Simulation summary

LDA+SOC gives hexagonal CaInPb (P63/mmc, hexagonal) (at 2 GPa) a density of states within about 0.2 eV of the Fermi level of 0.408 states/eV per atom. DFT (PBEsol) gives tetragonal Cs2GaH4F (P4/mmm, tetragonal) (constrained to the Cs2AlH4F lattice) a theoretical band gap of 1.0 eV. TPSS predicts that monoclinic RhSn (C2/m, monoclinic) (remark: doubtful: it includes the strain energy of another functional's geometry) has a formation energy of -0.5 eV per atom. HSE06 hybrid DFT gives SrZnGe2O6 (R-3) a volume of 13 Å³ per atom. DFT (PBEsol) predicts that tetragonal RbNa2TcO4 (I-4, tetragonal) has a theoretical smallest direct gap of 1.125 eV. HSE12 predicts that tetragonal MgAgP (P4/nmm, tetragonal) has a bulk modulus of 85 GPa. PET-OMAD-S (machine-learned potential) predicts that AgCu2Al4 (R-3m) (at 2 GPa) has a volume of 14 Å³ per atom. r2SCAN meta-GGA predicts that hexagonal TiPtSi (P63mc, hexagonal) has a density of states within about 0.2 eV of the Fermi level of 0.316 states/eV per atom, a shear modulus (Hill average) of 76.21 GPa, a Young's modulus (Hill average) of 199.6 GPa, an energy relative to the Pnma structure of 72.91 meV/atom, a Poisson's ratio (Hill average) of 0.310 and a longitudinal speed of sound in a polycrystal of 5.321 km/s.